Computed values

| Compound | Space group | System | Method | Remark | Result |
|---|---|---|---|---|---|
| Al3Si2N3O4 | I-4m2 | - | r²SCAN | - | electronic density of states near the Fermi level (within about 0.4 eV) 0.128 states/eV per atom |
| Hf3C2N | #139 | - | optB88-vdW | - | electronic density of states near the Fermi level (within about 0.2 eV) 0.199 states/eV per atom |
| NaRhSe2 | #164 | - | r²SCAN | - | ΔHf -0.86 eV atom⁻¹ |
| Sc2PSe | #12 | - | SG4 | - | electronic density of states near the Fermi level (within about 0.4 eV) 0.371 states/eV per atom |
| TaW6 | #166 | - | r²SCAN | - | cell volume per atom 16.1 Å3/atom |
| CaAl2Te4 | P4/nbm | -0.5% biaxial strain in the (001) plane | r²SCAN | - | (001) out-of-plane strain 0.183 % |
| AgMn2TlTe4 | #121 | - | GGA-PBEsol | without LO-TO splitting | highest-frequency Γ mode without LO–TO splitting 202 1/cm |
| Cd2SnGeP4 | #82 | - | HSE | - | calculated direct band gap 1.412 eV; hole effective mass mh* harmonically averaged over directions 0.210 m_0 |
| Ba4SeS5 | #8 | - | DD-r2SCANH | - | calculated band-gap energy 3.16 eV |
| LaHBrI | #160 | pressurized to 2 GPa | DFT-LDA | - | cell volume per atom 24.3 Å3/atom |
| PbBiO2F | #11 | uniaxial strain ∥ [001]: +1.5% | HSE | - | calculated direct band gap 3.398 eV |
| HfCu3S4 | #215 | - | AM05 | - | electronic density of states near the Fermi level (within about 0.4 eV) 0.723 states/eV per atom |